First-principles data

| Compound | System | Functional | Remark | Result |
|---|---|---|---|---|
| amorphous Ga-Zn-O with Ga:Zn = 2:1 | O atom (bonded to 2 Ga and 2 Zn; 2.98 Å from the defect) at an O vacancy (charge +2; the missing O was bonded to 3 Ga; nearest metals Ga at 2.1 Å, Ga at 2.1 Å, Ga at 2.6 Å, Ga at 2.8 Å and Zn at 2.9 Å) | DFT-r2SCAN | such values missed their lab check; a learned potential made the glass | C_Q(¹⁷O) 2.34 MHz; electric-field-gradient (EFG) asymmetry η 0.25 |
| amorphous In-Zn-O with In:Zn = 2:1 | O atom (bonded to 3 In; 3.44 Å from the defect) at an O vacancy holding one H (charge +1; as H on metal; the missing O was bonded to 3 In; nearest metals In at 2.0 Å, In at 2.3 Å, In at 2.4 Å, In at 3.1 Å and In at 3.2 Å) | DFT-r2SCAN | such values missed their lab check; a learned potential made the glass; the structure isn't a minimum in HSE06 | C_Q(¹⁷O) 5.65 MHz; electric-field-gradient (EFG) asymmetry η 0.37 |
| amorphous In-Zn-O with In:Zn = 1:1 | O atom (bonded to 3 In and 1 Zn; 3.12 Å from the defect) at interstitial H (charge +1; as a hydroxyl; nearest metals Zn at 2.2 Å, In at 2.6 Å, In at 2.7 Å, In at 2.7 Å and In at 2.9 Å) | DFT-r2SCAN | such values missed their lab check; a learned potential made the glass | C_Q(¹⁷O) -1.77 MHz; electric-field-gradient (EFG) asymmetry η 0.79 |
| amorphous In-Ga-Zn oxide (In:Ga:Zn = 4:1:1) | O atom (bonded to 4 In; 3.30 Å from the defect) at interstitial H (charge -1; as a hydroxyl; nearest metals Ga at 2.4 Å, In at 2.7 Å, In at 2.7 Å, In at 2.9 Å and In at 3.1 Å) | HSE06 on r2SCAN geometries | such values missed their lab check; a learned potential made the glass; metals trap two of the electrons, and in HSE06 such forms are almost never as stable as charge +1; includes a lasting rearrangement of the glass | C_Q(¹⁷O) -2.01 MHz |
| amorphous InGaZnO_x (In/Ga/Zn molar ratio 1/3/6) | O atom (neighbours Ga at 1.93 Å (which has 4 O), Zn at 1.97 Å (4 O), Zn at 1.99 Å (3 O), In at 2.16 Å (5 O); 2.54 Å from the defect) at an O vacancy (charge +2; the missing O was bonded to 1 Ga and 3 Zn; nearest metals Zn at 2.0 Å, Zn at 2.5 Å, Zn at 2.8 Å, Zn at 2.8 Å and Ga at 3.0 Å) | LAK on r2SCAN geometries | such values missed their lab check; a learned potential made the glass; includes a lasting rearrangement of the glass | C_Q(¹⁷O) 1.75 MHz; electric-field-gradient (EFG) asymmetry η 0.80 |
| amorphous InGaZnO4 of low density (5.53 g/cm³) | O atom (bonded to 2 Ga and 2 Zn; 3.04 Å from the defect) at interstitial H (charge +1; as a hydroxyl; nearest metals Zn at 2.4 Å, Ga at 2.7 Å, Zn at 2.8 Å, Ga at 2.8 Å and Zn at 2.9 Å) | HSE06 on r2SCAN geometries | such values missed their lab check; a learned potential made the glass | C_Q(¹⁷O) -4.26 MHz |
| amorphous InGaZnO_x (In/Ga/Zn molar ratio 3/1/1) | O atom (bonded to 1 In and 2 Ga; 2.86 Å from the defect) at an O vacancy (charge +2; the missing O was bonded to 2 In, 1 Ga and 1 Zn; nearest metals Zn at 2.3 Å, In at 2.5 Å, In at 2.7 Å, Ga at 2.9 Å and In at 3.1 Å) | DFT-r2SCAN | such values missed their lab check; a learned potential made the glass | C_Q(¹⁷O) 5.24 MHz; electric-field-gradient (EFG) asymmetry η 0.27 |
| amorphous In-Ga-Zn oxide (In:Ga:Zn = 10:1:1) | O atom (bonded to 3 In; 3.05 Å from the defect) at an O vacancy (charge 0; the missing O was bonded to 3 In and 1 Ga; nearest metals Ga at 1.7 Å, In at 1.9 Å, In at 2.4 Å, In at 2.9 Å and In at 3.5 Å) | HSE06 on r2SCAN geometries | such values missed their lab check; a learned potential made the glass | C_Q(¹⁷O) 4.37 MHz |